Simulation summary

Within r2SCAN+rVV10, cesium sodium gadolinium chloride double perovskite is found to have an energy of hydrolysis to HCl of 0.32 eV per H₂O.
ScLiCs2Cl6 in P-3m1 was studied in r2SCAN+rVV10, where its energy of hydrolysis to HCl equals 0.32 eV per H₂O.